DFT results

Calculations on Sn substituting for Si in Ir2Si [Pnma] (1 in 8) with AM05 (remark: doubtful: it includes the strain energy of another functional's geometry) yield an energy of substitution of 2.3 eV.

Calculations on Fe on the Co site (Fe<sub>Co</sub>) in SnCo<sub>2</sub>La<sub>5</sub> [Fmmm] (1 in every 8 substituted) with PET-OMat-S (machine-learned potential) yield an energy of substitution of 0.6 eV.

With SOGGA, we obtain for Cd on the Al site (Cd<sub>Al</sub>) (next to 10 Al and 3 Co) in Al<sub>5</sub>Co<sub>2</sub> [P6<sub>3</sub>/mmc] (1 in every 20 substituted) an energy of substitution of 1.0 eV.

Calculations on Al on the B site (Al<sub>B</sub>) in Pd<sub>2</sub>B [Pnnm] (1 in every 8 substituted) with PET-MAD-S 1.6 (machine-learned potential) yield an energy of substitution of -0.2 eV.

With SevenNet-l3i5 (machine-learned potential), we obtain for Fe on the Pd site (Fe<sub>Pd</sub>) (next to 8 Pd and 4 Ta) in Pd<sub>6</sub>TaTe [P4/mmm] (1 in every 24 substituted) an energy of substitution of 0.6 eV.

Calculations on Ga substituting for Sn (site 2 of 2) in MgSn3 [I4/mmm] (1 in 24) with r2SCAN yield an energy of substitution of -0.1 eV.

Calculations on Ir on the Ta site (Ir<sub>Ta</sub>) in TaTe<sub>4</sub> [C2/c] (1 in every 6 substituted) with r2SCAN+rVV10 (remark: doubtful: it includes the strain energy of another functional's geometry) yield an energy of substitution of 2.8 eV.

Calculations on Zn substituting for Au (8-fold site) in Sr3Au9Ag2 [C2/m] (1 in 18) with WC (remark: doubtful: it includes the strain energy of another functional's geometry) yield an energy of substitution of -0.2 eV.

With r2SCAN+D3(BJ), we obtain for Se on the Br site (Se<sub>Br</sub>) in SnCs<sub>2</sub>Br<sub>2</sub>Cl<sub>4</sub> [I4/mmm] (1 in every 8 substituted) (remark: doubtful: it includes the strain energy of another functional's geometry) an energy of substitution of 2.7 eV.

Calculations on Fe on the Ir site (Fe<sub>Ir</sub>) (site 1 of 2) in Ir<sub>2</sub>SrP<sub>2</sub> [P3<sub>2</sub>] (1 in every 18 substituted) with r2SCAN yield an energy of substitution of 1.1 eV.

Calculations on As substituting for N in Hf4TiCN4 [I4/m] (1 in 16) with HSE06 yield an energy of substitution of 4.9 eV.

Calculations on Zn on the Cd site (Zn<sub>Cd</sub>) in CdMg<sub>2</sub>Se<sub>2</sub>Te [Cm] (1 in every 6 substituted) with HSE06 (remark: doubtful: it includes the strain energy of another functional's geometry) yield an energy of substitution of 0.0 eV.

With PET-MAD-S 1.6 (machine-learned potential), we obtain for Zn on the Si site (Zn<sub>Si</sub>) in Nb<sub>5</sub>Si<sub>2</sub>P [Fmmm] (1 in every 8 substituted) an energy of substitution of 1.2 eV.

With PET-OMat-S (machine-learned potential), we obtain for Sb substituting for Se in CuAl2Se4 [P-42m] (1 in 16) an energy of substitution of 1.4 eV.

Calculations on Cl on the Se site (Cl<sub>Se</sub>) (next to 2 Cu and 2 Rh) in RhCu<sub>2</sub>Se<sub>4</sub> [P2/m] (1 in every 16 substituted) with r2SCAN+SOC (remark: doubtful: it includes the strain energy of another functional's geometry) yield an energy of substitution of -0.6 eV.

With HSE06, we obtain for Br on the Cl site (Br<sub>Cl</sub>) in a sheet of Y<sub>2</sub>GeCl<sub>2</sub> (1 in every 14 substituted) an energy of substitution of 0.3 eV.